First-principles data

| Compound | Space group | Case | Method | Remark | Surface energy [J/m2] |
|---|---|---|---|---|---|
| Mo4AlS8 | I-4m2 | (001) surface, 9.7 Å film | LDA | doubtful: it includes the strain energy of another functional's geometry | 0.7 |
| CsCl-type ScZn(110) surface | - | 9.3 Å thick | LDA | doubtful: it includes the strain energy of another functional's geometry | 1.7 |
| ZrMnPt₂(100) surface | I4/mmm | 12.0 Å thick | r2SCAN | - | 1.8 |
| Y₅InAl₄(110) surface | P4/mmm | 7.6 Å thick | PBEsol | - | 1.3 |
| WPd₄(001) surface | I4/m | 5.7 Å thick | r²SCAN+SOC | doubtful: it includes the strain energy of another functional's geometry | 2.3 |
| In₂VO₅(001) surface | Cmcm | 15.4 Å thick | r2SCAN | - | 0.8 |
| PdAu₆In₂(010) surface | C2/m | 6.2 Å thick | HSEsol | doubtful: it includes the strain energy of another functional's geometry | 1.2 |
| HfTiN(001) surface | C2/m | 4.8 Å thick | HSE06 | doubtful: it includes the strain energy of another functional's geometry | 1.9 |
| HfZrSn(100) surface | P4/nmm | 10.2 Å thick | PET-MAD-S 1.6 (machine-learned potential) | - | 1.9 |
| InGa₂Al₂N₅(110) surface | I4mm | 8.6 Å thick | PBEsol | - | 0.8 |
| Cu₂SiTe₃(100) surface | Imm2 | 8.4 Å thick | SevenNet-l3i5 (machine-learned potential) | - | 0.2 |
| KMnSbI₆(112̄0) surface | P312 | 3.8 Å thick | r2SCAN | doubtful: a label or description may not fit the structure that was computed | 0.1 |